{"compound": "rhombohedral Ga2NAs", "space_group": "No. 160", "method": "DFT-PBEsol", "volume per atom [Å³/atom]": 16.7}
{"compound": "monoclinic cadmium tin bromide (Cd2SnBr6)", "space_group": "No. 12", "method": "r²SCAN+D3(BJ)", "volume per atom [Å³/atom]": 30.9}
{"compound": "rhombohedral Li2HCl", "space_group": "No. 166", "method": "DFT-PBEsol", "volume per atom [Å³/atom]": 12.8}
{"compound": "La4H3FCl8", "space_group": "Imm2", "method": "rVV10", "volume per atom [Å³/atom]": 23.1}
{"compound": "rhombohedral Ga7N3SbAs3", "space_group": "No. 146", "method": "DFT-PBEsol", "volume per atom [Å³/atom]": 17.5}
{"compound": "orthorhombic V3IrRh intermetallic", "space_group": "No. 65", "method": "MACE-MPA-0 (machine-learned potential)", "volume per atom [Å³/atom]": 13.6}
{"compound": "tetragonal magnesium germanium nitride (MgGeN2)", "space_group": "No. 122", "method": "DFT (r2SCAN)", "volume per atom [Å³/atom]": 11.7}
{"compound": "monoclinic SnMgP2O8", "space_group": "No. 12", "method": "DFT (r2SCAN)", "volume per atom [Å³/atom]": 11.3}